Calculated properties

According to PET-OMat-S (machine-learned potential), In₄PbPd₆Sn (C2/m, No. 12) (biaxial ε∥ = +1%, (100) plane) has an E(ε) − E(0) of 1.260 meV atom⁻¹ and an average in-plane stress (tensile positive) of 1.073 GPa.
At the EAM (force field) level, Co₅NiPd₂ (R3m, No. 160) shows a lowest zone-center optical phonon frequency (negative if imaginary) of 43.06 1/cm.
According to PET-OMat-S (machine-learned potential), PdNiAu6 (I4/mmm) (remark: without LO-TO splitting) has a highest-frequency Γ mode without LO–TO splitting of 186 1/cm.
According to r2SCAN, AsRbS₃ (Immm, No. 71) (using the CsAsS₃ cell parameters) (remark: doubtful) has a hole eff. mass (directional harmonic avg.) of 1.339 m₀.
According to r2SCAN, Mg₂NY₆ (Fm3̄m, No. 225) has a V/N of 26.9 A^3/atom.
According to rMS-RPBEl, Al₃La₂Pd₄Si (P4̄m2, No. 115) (biaxial ε∥ = +1.6%, (100) plane) has a V/N of 19.7 A^3/atom.
At the GLLB-SC level, chalcopyrite CuBSe2 (I-42d) (-4.5% biaxial strain in the (001) plane, other dimensions held) shows a calculated Eg (direct) of 2.658 eV.
According to r2SCAN-L, AlGaYZn₂ (Pma2, No. 28) (remark: doubtful: it includes the strain energy of another functional's geometry) has an E_f of -0.43 eV atom⁻¹.